PBEsol run on ordered Cd0.4Hg0.4Zn0.2Se (space group I-4m2), -1% uniaxial strain along [001] finished: cell volume per atom = 27.3 Å³/atom
MACE-MPA-0 (machine-learned potential) run on Pd3NiSn2Sb6 (space group R-3) finished: ΔE_f = -0.29 eV per atom
HSE06 run on Fr9Bi2Sb (space group Immm), -2.25% biaxial strain in the (010) plane finished: maximum distance from Fr to its first-shell neighbors = 5.111 Å, ε_zz (z normal to the (010) plane) = 3.775 %
r2SCAN+D3(BJ) run on HfZrO6 (space group Pm) finished: first-shell ⟨d⟩ at the O site = 1.957 Å